Calculated properties

r2SCAN ΔSCF gives La(Hf)-S(O) in baddeleyite-type HfO₂ (charge +1, on the O site with 3 Hf at 2.04 to 2.14 Å, atom: S with 1 O at 1.72 Å, 4 Hf at 2.52 to 3.31 Å and 1 La at 3.23 Å, part of the defect) (remark: such values missed their lab check, which had only other elements) a S 2p binding energy minus that of sulfur substituting for oxygen in charge state 0 of 2.99 eV, an initial-state component of the S 2p XPS chemical shift, referenced to sulfur substituting for oxygen in the 0 charge state of 2.96 eV and a final-state relaxation contribution to the S 2p BE shift (reference: S on the O sublattice at charge 0) of 0.03 eV.